Calculated properties

r²SCAN gives the H_i–V_Zn center in zinc blende ZnS in #216 (charge -1, atom: S with 3 Zn at 2.26 to 2.27 Å, 2.2 Å from the defect) (remark: leaves out electrons in basins with no nucleus) a net Bader charge on S in the ground state of -0.91 e and a Bader charge difference Δq of S (defective minus pristine crystal) of 0.03 e.
r²SCAN on r²SCAN+rVV10 geometries gives an S atom (bonded to 2 H, and to Hf of the surface) of intact adsorbed H2S on amorphous HfO2 with 6.7 F per nm² (coverage 0.84 per nm²) (remark: one small patch, and a learned potential made the glass; the surface is metastable, as it has a lower form) a net Bader charge of the sulfur atom in the ground state of 0.06 e, a final-state Bader charge of S, including the core-hole charge of -0.02 e and a number of electrons gained by the adsorbate on core-hole formation from Bader analysis, which overestimates the charge transfer of 0.15.